Relaxed structures from a DFT study of the reaction Si(SiH3)4(g) + H* → Si(SiH3)3* + SiH4(g) (exchange with a surface group; the two bonds swap partners) at a surface Ge atom next to Si on H-covered Si(001)-2×1

They can include metastable forms and reference structures, such as a clean host or a free molecule. Learned potentials proposed many of the starting structures, and made any amorphous part.

A slab (GeH60Si116), relaxed in r2SCAN+rVV10 with the first 64 atoms held:
177
Lattice="15.3748 0 0 0 15.3748 0 0 0 30" pbc="T T F"
H 1.922 0.789 6
H 5.766 0.789 6
H 9.609 0.789 6
H 13.453 0.789 6
H 1.922 3.055 6
H 5.766 3.055 6
H 9.609 3.055 6
H 13.453 3.055 6
H 1.922 4.633 6
H 5.766 4.633 6
H 9.609 4.633 6
H 13.453 4.633 6
H 1.922 6.899 6
H 5.766 6.899 6
H 9.609 6.899 6
H 13.453 6.899 6
H 1.922 8.476 6
H 5.766 8.476 6
H 9.609 8.476 6
H 13.453 8.476 6
H 1.922 10.742 6
H 5.766 10.742 6
H 9.609 10.742 6
H 13.453 10.742 6
H 1.922 12.32 6
H 5.766 12.32 6
H 9.609 12.32 6
H 13.453 12.32 6
H 1.922 14.586 6
H 5.766 14.586 6
H 9.609 14.586 6
H 13.453 14.586 6
Si 1.922 1.922 6.968
Si 5.766 1.922 6.968
Si 9.609 1.922 6.968
Si 13.453 1.922 6.968
Si 1.922 5.766 6.968
Si 5.766 5.766 6.968
Si 9.609 5.766 6.968
Si 13.453 5.766 6.968
Si 1.922 9.609 6.968
Si 5.766 9.609 6.968
Si 9.609 9.609 6.968
Si 13.453 9.609 6.968
Si 1.922 13.453 6.968
Si 5.766 13.453 6.968
Si 9.609 13.453 6.968
Si 13.453 13.453 6.968
Si 0 1.922 8.327
Si 3.844 1.922 8.327
Si 7.687 1.922 8.327
Si 11.531 1.922 8.327
Si 0 5.766 8.327
Si 3.844 5.766 8.327
Si 7.687 5.766 8.327
Si 11.531 5.766 8.327
Si 0 9.609 8.327
Si 3.844 9.609 8.327
Si 7.687 9.609 8.327
Si 11.531 9.609 8.327
Si 0 13.453 8.327
Si 3.844 13.453 8.327
Si 7.687 13.453 8.327
Si 11.531 13.453 8.327
Si 3.876 0 9.683
Si 7.654 0 9.683
Si 11.564 0 9.682
Si 15.342 0.001 9.683
Si 3.875 3.843 9.683
Si 7.654 3.843 9.684
Si 11.564 3.843 9.682
Si 15.342 3.843 9.682
Si 3.878 7.688 9.686
Si 7.654 7.688 9.686
Si 11.561 7.687 9.686
Si 15.342 7.688 9.685
Si 3.877 11.531 9.684
Si 7.655 11.53 9.686
Si 11.566 11.531 9.682
Si 15.344 11.53 9.684
Si 1.921 0.001 10.956
Si 9.609 0.001 10.954
Si 1.921 3.842 10.957
Si 9.61 3.842 10.956
Si 1.922 7.688 10.96
Si 9.607 7.689 10.965
Si 1.923 11.529 10.96
Si 9.613 11.531 10.958
Si 5.765 0 11.125
Si 13.453 0.002 11.122
Si 5.764 3.841 11.124
Si 13.454 3.841 11.122
Si 5.767 7.69 11.131
Si 13.451 7.687 11.125
Si 5.764 11.531 11.127
Si 13.454 11.531 11.123
Si 1.922 1.922 12.274
Si 9.61 1.92 12.273
Si 1.919 5.764 12.272
Si 9.606 5.761 12.274
Si 1.926 9.608 12.28
Si 9.613 9.614 12.281
Si 1.92 13.454 12.271
Si 9.61 13.455 12.269
Si 5.765 1.92 12.528
Si 13.453 1.922 12.527
Si 5.761 5.762 12.525
Si 13.453 5.761 12.522
Si 5.762 9.614 12.535
Si 13.453 9.61 12.525
Si 5.765 13.453 12.528
Si 13.453 13.456 12.52
Si 0.109 1.922 13.767
Si 3.734 1.921 13.769
Si 7.797 1.915 13.766
Si 11.422 1.922 13.767
Si 7.79 5.737 13.762
Si 0.107 5.763 13.765
Si 3.731 5.762 13.765
Si 11.424 5.757 13.761
Si 0.107 9.608 13.765
Si 3.734 9.609 13.784
Si 7.797 9.639 13.767
Si 11.43 9.613 13.775
Si 0.106 13.456 13.762
Si 3.732 13.455 13.764
Si 7.798 13.459 13.764
Si 11.424 13.457 13.758
Si 0.716 0 14.986
Si 3.124 -0.001 14.987
Si 8.408 -0.001 14.987
Si 10.816 -0.001 14.985
Si 0.717 3.843 14.987
Si 3.125 3.843 14.988
Si 8.403 3.829 14.99
Si 10.812 3.841 14.99
Si 0.712 7.685 14.984
Si 3.119 7.678 14.989
Ge 8.413 7.686 14.999
Si 10.857 7.678 14.989
Si 0.705 11.533 14.981
Si 3.11 11.539 14.984
Si 10.825 11.543 14.988
Si 8.418 11.55 14.99
H 0.18 3.844 16.38
H 3.662 3.847 16.382
H 7.862 3.823 16.382
H 11.35 3.844 16.382
H 0.176 7.683 16.378
H 3.645 7.651 16.385
H 7.853 7.705 16.429
H 11.398 7.657 16.379
H 5.755 9.652 16.358
H 0.172 11.535 16.376
H 3.623 11.567 16.386
H 7.889 11.565 16.387
H 11.37 11.565 16.377
H 0.179 15.372 16.379
H 3.659 15.371 16.381
H 7.874 15.366 16.382
H 11.354 15.37 16.378
H 9.694 9.565 17.255
H 6.144 6.114 17.623
Si 5.6 9.922 17.814
H 5.746 11.382 18.048
H 4.233 9.511 18.228
H 8.441 5.915 18.346
Si 7.103 6.45 18.708
Si 9.32 9.656 18.69
Si 7.193 8.77 19.077
H 9.349 11.09 19.084
H 10.337 8.919 19.484
H 6.652 5.771 19.953
Si 6.68 9.155 21.325
H 6.581 10.613 21.596
H 5.382 8.518 21.667
H 7.734 8.581 22.201

A slab (GeH60Si116), relaxed in r2SCAN+rVV10 with the first 64 atoms held:
177
Lattice="15.3748 0 0 0 15.3748 0 0 0 30" pbc="T T F"
H 1.922 0.789 6
H 5.766 0.789 6
H 9.609 0.789 6
H 13.453 0.789 6
H 1.922 3.055 6
H 5.766 3.055 6
H 9.609 3.055 6
H 13.453 3.055 6
H 1.922 4.633 6
H 5.766 4.633 6
H 9.609 4.633 6
H 13.453 4.633 6
H 1.922 6.899 6
H 5.766 6.899 6
H 9.609 6.899 6
H 13.453 6.899 6
H 1.922 8.476 6
H 5.766 8.476 6
H 9.609 8.476 6
H 13.453 8.476 6
H 1.922 10.742 6
H 5.766 10.742 6
H 9.609 10.742 6
H 13.453 10.742 6
H 1.922 12.32 6
H 5.766 12.32 6
H 9.609 12.32 6
H 13.453 12.32 6
H 1.922 14.586 6
H 5.766 14.586 6
H 9.609 14.586 6
H 13.453 14.586 6
Si 1.922 1.922 6.968
Si 5.766 1.922 6.968
Si 9.609 1.922 6.968
Si 13.453 1.922 6.968
Si 1.922 5.766 6.968
Si 5.766 5.766 6.968
Si 9.609 5.766 6.968
Si 13.453 5.766 6.968
Si 1.922 9.609 6.968
Si 5.766 9.609 6.968
Si 9.609 9.609 6.968
Si 13.453 9.609 6.968
Si 1.922 13.453 6.968
Si 5.766 13.453 6.968
Si 9.609 13.453 6.968
Si 13.453 13.453 6.968
Si 0 1.922 8.327
Si 3.844 1.922 8.327
Si 7.687 1.922 8.327
Si 11.531 1.922 8.327
Si 0 5.766 8.327
Si 3.844 5.766 8.327
Si 7.687 5.766 8.327
Si 11.531 5.766 8.327
Si 0 9.609 8.327
Si 3.844 9.609 8.327
Si 7.687 9.609 8.327
Si 11.531 9.609 8.327
Si 0 13.453 8.327
Si 3.844 13.453 8.327
Si 7.687 13.453 8.327
Si 11.531 13.453 8.327
Si 3.876 0 9.683
Si 7.654 0 9.684
Si 11.564 0 9.682
Si 15.342 0.001 9.682
Si 3.876 3.843 9.683
Si 7.654 3.843 9.684
Si 11.565 3.843 9.682
Si 15.343 3.843 9.682
Si 3.878 7.688 9.686
Si 7.654 7.688 9.687
Si 11.561 7.687 9.686
Si 15.343 7.688 9.685
Si 3.877 11.531 9.684
Si 7.655 11.53 9.686
Si 11.565 11.531 9.683
Si 15.344 11.531 9.684
Si 1.921 0.002 10.956
Si 9.61 -0.001 10.955
Si 1.922 3.844 10.958
Si 9.611 3.841 10.955
Si 1.923 7.689 10.961
Si 9.607 7.689 10.965
Si 1.923 11.53 10.96
Si 9.612 11.531 10.959
Si 5.765 0 11.126
Si 13.453 0.002 11.122
Si 5.764 3.842 11.124
Si 13.455 3.841 11.121
Si 5.766 7.69 11.133
Si 13.452 7.687 11.125
Si 5.765 11.53 11.128
Si 13.454 11.532 11.122
Si 1.922 1.922 12.274
Si 9.61 1.92 12.271
Si 1.921 5.765 12.274
Si 9.607 5.76 12.273
Si 1.926 9.609 12.28
Si 9.611 9.613 12.281
Si 1.919 13.455 12.27
Si 9.609 13.454 12.271
Si 5.764 1.921 12.528
Si 13.453 1.922 12.526
Si 5.761 5.762 12.527
Si 13.455 5.76 12.521
Si 5.762 9.613 12.538
Si 13.453 9.611 12.523
Si 5.765 13.453 12.527
Si 13.452 13.456 12.521
Si 0.109 1.922 13.767
Si 3.734 1.923 13.77
Si 7.798 1.914 13.764
Si 11.422 1.921 13.766
Si 7.791 5.736 13.76
Si 0.107 5.763 13.765
Si 3.732 5.764 13.769
Si 11.426 5.756 13.76
Si 0.106 9.608 13.764
Si 3.733 9.611 13.786
Si 7.796 9.637 13.771
Si 11.43 9.613 13.772
Si 0.105 13.457 13.761
Si 3.731 13.457 13.762
Si 7.798 13.457 13.766
Si 11.423 13.455 13.762
Si 0.715 0 14.986
Si 3.123 0 14.987
Si 8.407 -0.001 14.986
Si 10.815 -0.001 14.985
Si 0.717 3.844 14.988
Si 3.126 3.844 14.991
Si 8.404 3.828 14.988
Si 10.814 3.84 14.988
Si 0.71 7.686 14.985
Si 3.117 7.681 14.991
Ge 8.416 7.681 14.999
Si 10.86 7.679 14.987
Si 0.702 11.535 14.98
Si 3.107 11.543 14.982
Si 8.416 11.548 14.994
Si 10.823 11.538 14.991
H 0.179 3.843 16.38
H 3.661 3.846 16.385
H 7.865 3.827 16.38
H 11.352 3.842 16.38
H 0.173 7.685 16.378
H 3.64 7.657 16.389
H 7.867 7.685 16.433
H 11.402 7.663 16.377
H 5.687 9.694 16.364
H 0.17 11.536 16.375
H 3.615 11.581 16.384
H 7.888 11.565 16.391
H 11.366 11.552 16.381
H 0.178 15.373 16.379
H 3.659 15.37 16.381
H 7.87 15.373 16.38
H 11.353 15.373 16.378
H 5.955 6.198 17.248
H 9.578 9.511 17.32
Si 5.523 9.948 17.823
H 5.753 11.393 18.083
H 4.128 9.611 18.207
H 8.036 5.688 18.363
Si 6.724 6.369 18.51
Si 9.2 9.425 18.755
Si 7.017 8.638 19.051
H 9.31 10.787 19.343
H 10.168 8.53 19.441
H 5.967 5.698 19.602
Si 6.514 8.899 21.321
H 5.123 8.455 21.594
H 6.65 10.324 21.721
H 7.44 8.085 22.152

A slab (GeH56Si115), relaxed in r2SCAN+rVV10 with the first 64 atoms held:
172
Lattice="15.3748 0 0 0 15.3748 0 0 0 30" pbc="T T F"
H 1.922 0.789 6
H 5.766 0.789 6
H 9.609 0.789 6
H 13.453 0.789 6
H 1.922 3.055 6
H 5.766 3.055 6
H 9.609 3.055 6
H 13.453 3.055 6
H 1.922 4.633 6
H 5.766 4.633 6
H 9.609 4.633 6
H 13.453 4.633 6
H 1.922 6.899 6
H 5.766 6.899 6
H 9.609 6.899 6
H 13.453 6.899 6
H 1.922 8.476 6
H 5.766 8.476 6
H 9.609 8.476 6
H 13.453 8.476 6
H 1.922 10.742 6
H 5.766 10.742 6
H 9.609 10.742 6
H 13.453 10.742 6
H 1.922 12.32 6
H 5.766 12.32 6
H 9.609 12.32 6
H 13.453 12.32 6
H 1.922 14.586 6
H 5.766 14.586 6
H 9.609 14.586 6
H 13.453 14.586 6
Si 1.922 1.922 6.968
Si 5.766 1.922 6.968
Si 9.609 1.922 6.968
Si 13.453 1.922 6.968
Si 1.922 5.766 6.968
Si 5.766 5.766 6.968
Si 9.609 5.766 6.968
Si 13.453 5.766 6.968
Si 1.922 9.609 6.968
Si 5.766 9.609 6.968
Si 9.609 9.609 6.968
Si 13.453 9.609 6.968
Si 1.922 13.453 6.968
Si 5.766 13.453 6.968
Si 9.609 13.453 6.968
Si 13.453 13.453 6.968
Si 0 1.922 8.327
Si 3.844 1.922 8.327
Si 7.687 1.922 8.327
Si 11.531 1.922 8.327
Si 0 5.766 8.327
Si 3.844 5.766 8.327
Si 7.687 5.766 8.327
Si 11.531 5.766 8.327
Si 0 9.609 8.327
Si 3.844 9.609 8.327
Si 7.687 9.609 8.327
Si 11.531 9.609 8.327
Si 0 13.453 8.327
Si 3.844 13.453 8.327
Si 7.687 13.453 8.327
Si 11.531 13.453 8.327
Si 3.877 0 9.683
Si 7.653 0 9.683
Si 11.564 0 9.679
Si 15.343 0 9.68
Si 3.877 3.844 9.685
Si 7.655 3.845 9.685
Si 11.564 3.844 9.683
Si 15.343 3.844 9.683
Si 3.879 7.687 9.687
Si 7.652 7.688 9.687
Si 11.561 7.687 9.684
Si 15.345 7.687 9.684
Si 3.876 11.531 9.685
Si 7.655 11.531 9.685
Si 11.564 11.53 9.683
Si 15.343 11.531 9.683
Si 1.922 0 10.954
Si 9.611 0 10.952
Si 1.922 3.844 10.959
Si 9.61 3.846 10.96
Si 1.925 7.687 10.963
Si 9.606 7.687 10.961
Si 1.922 11.529 10.959
Si 9.61 11.529 10.959
Si 5.764 0 11.127
Si 13.453 0 11.116
Si 5.765 3.844 11.128
Si 13.453 3.844 11.122
Si 5.765 7.688 11.137
Si 13.453 7.687 11.12
Si 5.765 11.53 11.128
Si 13.453 11.53 11.122
Si 1.92 1.92 12.271
Si 9.612 1.919 12.268
Si 1.924 5.764 12.279
Si 9.607 5.768 12.28
Si 1.925 9.61 12.279
Si 9.608 9.608 12.279
Si 1.92 13.454 12.27
Si 9.611 13.455 12.269
Si 5.764 1.922 12.529
Si 13.453 1.918 12.518
Si 5.763 5.762 12.539
Si 13.453 5.768 12.521
Si 5.763 9.614 12.539
Si 13.453 9.607 12.521
Si 5.764 13.452 12.53
Si 13.453 13.457 12.517
Si 0.104 1.918 13.759
Si 3.73 1.92 13.768
Si 7.8 1.914 13.761
Si 11.427 1.917 13.758
Si 7.797 5.748 13.774
Si 0.105 5.767 13.764
Si 3.732 5.759 13.783
Si 11.426 5.766 13.765
Si 0.105 9.607 13.764
Si 3.732 9.615 13.784
Si 7.799 9.627 13.772
Si 11.427 9.608 13.765
Si 0.103 13.457 13.758
Si 3.729 13.454 13.768
Si 7.8 13.46 13.762
Si 11.427 13.458 13.758
Si 0.712 0 14.983
Si 3.12 0 14.986
Si 8.411 0 14.986
Si 10.818 0 14.983
Si 0.699 3.84 14.978
Si 3.103 3.834 14.99
Si 8.426 3.827 14.977
Si 10.829 3.839 14.978
Si 0.712 7.687 14.989
Si 3.122 7.686 14.992
Si 10.844 7.688 14.994
Si 0.697 11.535 14.978
Si 3.1 11.541 14.991
Si 8.429 11.547 14.976
Si 10.831 11.536 14.978
Ge 8.386 7.688 15.066
H 5.621 5.306 16.338
H 5.622 10.075 16.257
H 0.173 -0.001 16.375
H 3.654 0 16.381
H 7.874 0 16.379
H 11.357 0 16.376
H 0.162 3.837 16.371
H 3.604 3.808 16.395
H 7.923 3.805 16.38
H 11.361 3.837 16.373
H 0.175 7.688 16.382
H 3.655 7.684 16.388
H 11.406 7.687 16.377
H 0.16 11.537 16.371
H 11.363 11.539 16.373
H 3.6 11.568 16.396
H 7.927 11.565 16.38
Si 7.46 7.705 17.281
Si 6.105 5.829 17.644
Si 6.06 9.562 17.582
H 6.744 10.658 18.315
H 6.829 4.744 18.353
H 4.855 9.164 18.355
H 4.926 6.218 18.462
H 10.023 8.981 18.63
H 10.045 6.565 18.725
Si 9.187 7.772 18.848
H 8.63 7.821 20.226

A slab (GeH60Si116), relaxed in r2SCAN+rVV10 with the first 64 atoms held:
177
Lattice="15.3748 0 0 0 15.3748 0 0 0 30" pbc="T T F"
H 1.922 0.789 6
H 5.766 0.789 6
H 9.609 0.789 6
H 13.453 0.789 6
H 1.922 3.055 6
H 5.766 3.055 6
H 9.609 3.055 6
H 13.453 3.055 6
H 1.922 4.633 6
H 5.766 4.633 6
H 9.609 4.633 6
H 13.453 4.633 6
H 1.922 6.899 6
H 5.766 6.899 6
H 9.609 6.899 6
H 13.453 6.899 6
H 1.922 8.476 6
H 5.766 8.476 6
H 9.609 8.476 6
H 13.453 8.476 6
H 1.922 10.742 6
H 5.766 10.742 6
H 9.609 10.742 6
H 13.453 10.742 6
H 1.922 12.32 6
H 5.766 12.32 6
H 9.609 12.32 6
H 13.453 12.32 6
H 1.922 14.586 6
H 5.766 14.586 6
H 9.609 14.586 6
H 13.453 14.586 6
Si 1.922 1.922 6.968
Si 5.766 1.922 6.968
Si 9.609 1.922 6.968
Si 13.453 1.922 6.968
Si 1.922 5.766 6.968
Si 5.766 5.766 6.968
Si 9.609 5.766 6.968
Si 13.453 5.766 6.968
Si 1.922 9.609 6.968
Si 5.766 9.609 6.968
Si 9.609 9.609 6.968
Si 13.453 9.609 6.968
Si 1.922 13.453 6.968
Si 5.766 13.453 6.968
Si 9.609 13.453 6.968
Si 13.453 13.453 6.968
Si 0 1.922 8.327
Si 3.844 1.922 8.327
Si 7.687 1.922 8.327
Si 11.531 1.922 8.327
Si 0 5.766 8.327
Si 3.844 5.766 8.327
Si 7.687 5.766 8.327
Si 11.531 5.766 8.327
Si 0 9.609 8.327
Si 3.844 9.609 8.327
Si 7.687 9.609 8.327
Si 11.531 9.609 8.327
Si 0 13.453 8.327
Si 3.844 13.453 8.327
Si 7.687 13.453 8.327
Si 11.531 13.453 8.327
Si 3.877 0 9.683
Si 7.655 0 9.684
Si 11.563 0 9.683
Si 15.34 0 9.682
Si 3.876 3.843 9.683
Si 7.655 3.844 9.685
Si 11.565 3.843 9.682
Si 15.343 3.844 9.683
Si 3.877 7.687 9.686
Si 7.654 7.687 9.686
Si 11.562 7.687 9.685
Si 15.344 7.687 9.685
Si 3.876 11.531 9.683
Si 7.655 11.531 9.685
Si 11.565 11.532 9.682
Si 15.343 11.531 9.683
Si 1.92 -0.001 10.954
Si 9.61 0 10.957
Si 1.922 3.845 10.959
Si 9.611 3.842 10.957
Si 1.924 7.687 10.962
Si 9.607 7.687 10.962
Si 1.922 11.53 10.958
Si 9.612 11.533 10.957
Si 5.766 0 11.125
Si 13.452 0 11.123
Si 5.764 3.843 11.125
Si 13.454 3.842 11.123
Si 5.766 7.687 11.131
Si 13.453 7.687 11.124
Si 5.764 11.532 11.125
Si 13.454 11.533 11.123
Si 1.919 1.92 12.269
Si 9.61 1.921 12.274
Si 1.925 5.764 12.279
Si 9.609 5.762 12.275
Si 1.925 9.61 12.278
Si 9.61 9.614 12.274
Si 1.92 13.454 12.27
Si 9.61 13.454 12.274
Si 5.766 1.921 12.527
Si 13.452 1.92 12.524
Si 5.76 5.762 12.532
Si 13.453 5.763 12.522
Si 5.761 9.613 12.53
Si 13.454 9.612 12.522
Si 5.766 13.454 12.528
Si 13.452 13.454 12.524
Si 0.107 1.919 13.763
Si 3.731 1.918 13.76
Si 7.798 1.917 13.768
Si 11.423 1.921 13.766
Si 7.794 5.737 13.762
Si 0.106 5.763 13.765
Si 3.734 5.762 13.781
Si 11.427 5.762 13.765
Si 0.107 9.611 13.765
Si 3.734 9.612 13.779
Si 7.794 9.639 13.761
Si 11.427 9.613 13.764
Si 0.107 13.454 13.764
Si 3.732 13.455 13.762
Si 7.798 13.459 13.768
Si 11.423 13.455 13.766
Si 0.716 0 14.985
Si 3.124 0 14.984
Si 8.406 0.001 14.99
Si 10.815 0 14.988
Si 0.711 3.84 14.984
Si 3.117 3.832 14.984
Si 8.412 3.831 14.991
Si 10.819 3.842 14.988
Si 0.708 7.687 14.984
Si 3.114 7.688 14.988
Ge 8.413 7.688 14.994
Si 10.856 7.688 14.988
Si 0.712 11.533 14.985
Si 3.119 11.54 14.987
Si 8.413 11.544 14.99
Si 10.819 11.533 14.987
H 0.18 0 16.379
H 3.661 0.001 16.377
H 7.867 0.003 16.383
H 11.353 0.001 16.381
H 0.176 3.838 16.378
H 3.644 3.799 16.38
H 7.886 3.829 16.387
H 11.356 3.842 16.381
H 5.747 5.784 16.393
H 0.174 7.687 16.379
H 3.63 7.692 16.389
H 7.837 7.691 16.42
H 11.397 7.689 16.379
H 5.794 9.551 16.429
H 0.177 11.534 16.379
H 7.886 11.543 16.387
H 11.355 11.533 16.381
H 3.648 11.565 16.382
Si 5.56 5.743 17.87
Si 5.627 9.566 17.908
H 4.105 5.692 18.164
H 9.349 6.382 18.225
H 4.177 9.663 18.22
H 6.192 4.5 18.386
H 9.412 8.791 18.363
H 6.307 10.774 18.446
Si 6.479 7.629 18.905
Si 8.826 7.562 18.961
H 9.279 7.468 20.375
Si 5.721 7.63 21.117
H 4.239 7.712 21.162
H 6.151 6.386 21.808
H 6.285 8.793 21.85

A slab (GeH60Si116), relaxed in r2SCAN+rVV10 with the first 64 atoms held:
177
Lattice="15.3748 0 0 0 15.3748 0 0 0 30" pbc="T T F"
H 1.922 0.789 6
H 5.766 0.789 6
H 9.609 0.789 6
H 13.453 0.789 6
H 1.922 3.055 6
H 5.766 3.055 6
H 9.609 3.055 6
H 13.453 3.055 6
H 1.922 4.633 6
H 5.766 4.633 6
H 9.609 4.633 6
H 13.453 4.633 6
H 1.922 6.899 6
H 5.766 6.899 6
H 9.609 6.899 6
H 13.453 6.899 6
H 1.922 8.476 6
H 5.766 8.476 6
H 9.609 8.476 6
H 13.453 8.476 6
H 1.922 10.742 6
H 5.766 10.742 6
H 9.609 10.742 6
H 13.453 10.742 6
H 1.922 12.32 6
H 5.766 12.32 6
H 9.609 12.32 6
H 13.453 12.32 6
H 1.922 14.586 6
H 5.766 14.586 6
H 9.609 14.586 6
H 13.453 14.586 6
Si 1.922 1.922 6.968
Si 5.766 1.922 6.968
Si 9.609 1.922 6.968
Si 13.453 1.922 6.968
Si 1.922 5.766 6.968
Si 5.766 5.766 6.968
Si 9.609 5.766 6.968
Si 13.453 5.766 6.968
Si 1.922 9.609 6.968
Si 5.766 9.609 6.968
Si 9.609 9.609 6.968
Si 13.453 9.609 6.968
Si 1.922 13.453 6.968
Si 5.766 13.453 6.968
Si 9.609 13.453 6.968
Si 13.453 13.453 6.968
Si 0 1.922 8.327
Si 3.844 1.922 8.327
Si 7.687 1.922 8.327
Si 11.531 1.922 8.327
Si 0 5.766 8.327
Si 3.844 5.766 8.327
Si 7.687 5.766 8.327
Si 11.531 5.766 8.327
Si 0 9.609 8.327
Si 3.844 9.609 8.327
Si 7.687 9.609 8.327
Si 11.531 9.609 8.327
Si 0 13.453 8.327
Si 3.844 13.453 8.327
Si 7.687 13.453 8.327
Si 11.531 13.453 8.327
Si 3.876 0 9.684
Si 7.654 0 9.684
Si 11.564 0 9.682
Si 15.342 0.001 9.683
Si 3.875 3.843 9.683
Si 7.654 3.843 9.684
Si 11.564 3.843 9.682
Si 15.342 3.843 9.682
Si 3.877 7.688 9.686
Si 7.654 7.688 9.687
Si 11.561 7.687 9.686
Si 15.342 7.688 9.685
Si 3.877 11.531 9.684
Si 7.655 11.53 9.686
Si 11.565 11.531 9.683
Si 15.344 11.531 9.684
Si 1.921 0.001 10.957
Si 9.61 0.001 10.955
Si 1.921 3.843 10.957
Si 9.61 3.843 10.956
Si 1.922 7.688 10.96
Si 9.606 7.689 10.965
Si 1.923 11.529 10.96
Si 9.612 11.531 10.958
Si 5.764 0 11.126
Si 13.453 0.002 11.123
Si 5.764 3.842 11.124
Si 13.454 3.841 11.122
Si 5.766 7.69 11.131
Si 13.451 7.687 11.126
Si 5.764 11.531 11.127
Si 13.454 11.532 11.123
Si 1.922 1.922 12.275
Si 9.61 1.921 12.272
Si 1.92 5.764 12.272
Si 9.606 5.761 12.275
Si 1.926 9.609 12.281
Si 9.612 9.614 12.282
Si 1.92 13.454 12.271
Si 9.609 13.455 12.271
Si 5.764 1.921 12.527
Si 13.453 1.922 12.527
Si 5.76 5.762 12.525
Si 13.453 5.761 12.522
Si 5.763 9.614 12.537
Si 13.453 9.611 12.525
Si 5.765 13.453 12.528
Si 13.453 13.456 12.522
Si 0.109 1.922 13.768
Si 3.734 1.922 13.77
Si 7.797 1.916 13.763
Si 11.421 1.923 13.767
Si 7.789 5.738 13.762
Si 0.107 5.763 13.766
Si 3.732 5.763 13.766
Si 11.424 5.758 13.762
Si 0.107 9.608 13.766
Si 3.735 9.609 13.786
Si 7.796 9.639 13.769
Si 11.429 9.613 13.775
Si 0.106 13.456 13.763
Si 3.732 13.455 13.765
Si 7.798 13.459 13.766
Si 11.423 13.456 13.761
Si 0.716 0 14.986
Si 3.124 0 14.988
Si 8.407 0.001 14.986
Si 10.815 0 14.985
Si 0.718 3.844 14.988
Si 3.127 3.844 14.99
Si 8.401 3.829 14.99
Si 10.81 3.842 14.99
Si 0.712 7.685 14.986
Si 3.12 7.679 14.99
Ge 8.412 7.685 15.001
Si 10.857 7.68 14.99
Si 0.706 11.534 14.983
Si 3.111 11.539 14.986
Si 8.415 11.55 14.993
Si 10.823 11.541 14.991
H 7.869 0 16.379
H 11.354 -0.001 16.377
H 0.18 3.844 16.381
H 3.666 3.849 16.383
H 7.859 3.823 16.38
H 11.347 3.844 16.383
H 0.175 7.684 16.379
H 3.645 7.651 16.386
H 7.855 7.703 16.432
H 11.401 7.661 16.379
H 5.73 9.636 16.397
H 0.171 11.536 16.377
H 3.624 11.569 16.387
H 7.885 11.564 16.389
H 11.367 11.56 16.381
H 0.179 15.372 16.38
H 3.659 15.371 16.382
H 9.672 9.509 17.309
H 6.131 6.089 17.549
Si 5.578 9.899 17.855
H 5.758 11.355 18.096
H 8.401 5.851 18.345
H 4.2 9.519 18.263
Si 7.055 6.392 18.674
Si 9.272 9.614 18.736
Si 7.153 8.702 19.101
H 9.263 11.053 19.11
H 10.291 8.913 19.561
H 6.554 5.689 19.887
Si 6.66 9.025 21.364
H 5.336 8.435 21.691
H 6.63 10.475 21.692
H 7.691 8.37 22.211
